Calculated properties

Formula & Space group & System & Theory & Average outward relaxation of the first-neighbor shell around the defect [Å] & Largest displacement of a host atom [Å] \\
\hline
NbW2VS8 & Pmm2, no. 25 & neutral vanadium on the tungsten site (site 2 of 2), 24-atom cell & PBE+D3(BJ) & -0.050 & 0.052 \\
Ca3PCl3 & Pm-3m, no. 221 & neutral calcium vacancy, 28-atom cell & DFT-PBE & 0.105 & 0.113 \\
CdCaF4 & R-3m, no. 166 & neutral fluorine vacancy (next to 3 Ca and 1 Cd), 24-atom cell & DFT-PBEsol & 0.085 & 0.263 \\
Pt4GeSi & C2/m & neutral Ge-on-Si antisite, 24-atom cell & DFT-PBEsol & 0.045 & 0.055 \\
Cd6SSe5 & R3, no. 146 & neutral cadmium vacancy (site 4 of 4), 24-atom cell & DFT (r2SCAN) & -0.087 & 0.093 \\
TaZrC2 & R-3m, no. 166 & neutral tantalum vacancy, 28-atom cell & DFT (r2SCAN) & 0.122 & 0.131 \\
SiC & C2 & neutral Si-on-C antisite (site 1 of 3), 30-atom cell & DFT-PBEsol & 0.300 & 0.538 \\
Al2TeSe & R3m, no. 160 & neutral aluminum vacancy (next to 1 Al and 3 Te), 28-atom cell & PBE+D3(BJ) & -0.665 & 1.055 \\
Se & P3121, no. 152 & neutral vacancy, 27-atom cell & PBE+D3(BJ) & -0.117 & 0.151 \\
zinc blende HfC & F-43m, no. 216 & neutral carbon vacancy, 32-atom cell & DFT-PBEsol & -0.022 & 0.043 \\
CuPt-ordered GaInP2 & R3m, no. 160 & neutral phosphorus vacancy (next to 1 Ga and 3 In), 28-atom cell & DFT-PBEsol & -0.229 & 0.458 \\
AlScYN3 & C2/m, no. 12 & neutral scandium vacancy (site 1 of 2), 36-atom cell & DFT-PBE & 0.161 & 0.187 \\
face-centered cubic Pt & - & neutral vacancy, 27-atom cell & DFT (r2SCAN) & -0.065 & 0.065 \\
SnGe2 & P3m1 & neutral Ge vacancy (next to 4 Ge), 24-atom cell & DFT-PBE & -0.594 & 2.105 \\
W2S3Te & P3m1 & neutral W-on-Te antisite, 24-atom cell & rev-vdW-DF2 & -0.098 & 0.137 \\
VGe3 & Pm-3n, no. 223 & neutral vanadium vacancy, 32-atom cell & DFT-PBEsol & 0.005 & 0.013 \\
ZnHg4Te5 & Cm, no. 8 & neutral tellurium vacancy (site 1 of 5), 30-atom cell & DFT-PBEsol & -0.190 & 2.374 \\
ZnHgTe2 & P3m1, no. 156 & neutral tellurium on the zinc site (site 3 of 3), 36-atom cell & DFT-PBE & 0.306 & 0.488 \\
Ge2BiSbTe5 & Cm, no. 8 & neutral tellurium vacancy (site 4 of 5), 36-atom cell & DFT-PBEsol & -0.071 & 0.738 \\
rutile TiO2 & P42/mnm, no. 136 & neutral titanium vacancy, 24-atom cell & DFT-PBEsol & 0.154 & 0.222 \\
θ-CuGa2 & P4/mmm & neutral Ga vacancy, 24-atom cell & DFT-PBEsol & -0.080 & 0.180 \\
RuIr & P4/mmm & neutral Ru-on-Ir antisite, 32-atom cell & DFT-PBE & -0.009 & 0.010 \\
HfSiC2 & R3m & neutral Hf vacancy, 28-atom cell & DFT-PBEsol & -0.036 & 0.211 \\
Si4CGe3 & Cm, no. 8 & neutral silicon vacancy (site 1 of 4), 32-atom cell & DFT (r2SCAN) & -0.246 & 1.842 \\
NbSiC2 & P63mc, no. 186 & neutral carbon vacancy (4-fold site), 32-atom cell & DFT (r2SCAN) & -0.014 & 0.472 \\
HfZrSnSe6 & P3m1 & neutral Sn vacancy, 36-atom cell & r2SCAN+D3(BJ) & -0.081 & 0.087 \\
PdFe & R-3m, no. 166 & neutral iron on the palladium site, 32-atom cell & DFT-PBEsol & -0.032 & 0.044 \\
LiF & Fm-3m & neutral Li vacancy, 54-atom cell & DFT (r2SCAN) & 0.094 & 0.098 \\
Al3InO6 & R-3, no. 148 & neutral indium on the aluminum site (site 2 of 2), 30-atom cell & DFT-PBEsol & 0.166 & 0.270 \\
MoNb2TiN4 & P-6m2, no. 187 & neutral nitrogen vacancy (next to 3 Mo and 3 Nb), 32-atom cell & DFT-PBE & 0.019 & 0.059 \\
ReW2O9 & Cmmm, no. 65 & neutral oxygen vacancy (site 2 of 4), 24-atom cell & DFT-PBEsol & 0.179 & 0.359 \\
Sn5MgO6 & Cm, no. 8 & neutral tin vacancy (site 5 of 5), 36-atom cell & PBE+D3(BJ) & 0.192 & 0.307 \\